Task: estimate the PET-OMAD-S+D3(BJ) (machine-learned potential) result for an isolated sheet of Zn2AsBr (2L, θ = 180°, Br atop As).
Answer: adhesion energy between the two layers 0.291 J m⁻²

Task: estimate the SevenNet-l3i5 (machine-learned potential) result for SrCaScReO6 [R-3m] (superlattice with 2/2 periodicity).
Answer: E_form -2.60 eV atom⁻¹

Q: What does PW91 give for a sheet of Al2SeS (two layers, parallel, Se over S) (remark: doubtful)?
A: The ionization energy is 5.98 eV.

Task: estimate the MACE-MPA-0 (machine-learned potential) result for ordered Hf0.5Ti0.5O2 [P21212].
Answer: volume per atom 11.5 Å³ per atom